Calculated properties

Task: estimate the r2SCAN+rVV10 result for ZnPt3O8 in R-3m (remark: metallic, and in good metals electrons carry most of the heat).
Answer: B/G ratio 2.02, longitudinal sound velocity v_L 3.93 km/s, transverse elastic wave velocity v_t 2.15 km/s, average sound velocity 2.39 km/s, Debye temperature 315 K and κ_min 0.89 W/mK

Q: What does r2SCAN+rVV10 give for CsKPaCl6 in P-31c?
A: The volume magnetization μ_0M is 0.037 T.